Simulation summary

CoPt4Cu (P4/mmm, tetragonal) / r2SCAN / cobalt 3d density of states at the Fermi energy per eV per cobalt atom: 1.11 / platinum 5d density of states at the Fermi energy per eV per platinum atom: 0.63 / copper 3d density of states at the Fermi energy per eV per copper atom: 0.35
Ba2ZnGa3Ge4 (P-4m2) / r2SCAN / average volume per atom: 22.6 A^3/atom